Hg1 Se4 Zn3 (space group Cm, No. 8) by DFT (r2SCAN) => length of lattice vector a 15.20 Å, unit-cell edge length b 4.076 Å, unit-cell parameter c 7.093 Å, calculated density 6.074 g/cm^3, mean nearest-neighbor separation 2.480 Å, ∠(a, c) of the conventional cell 117.5 deg
CsCl-type MnZn, Ga(Zn) center, substitution level 1/16 by DFT (PBE) => length of lattice vector a 3.021 Å, mean dopant-site bond length (CN = 8) 2.616 Å, relative variation of the volume per atom 0.273 %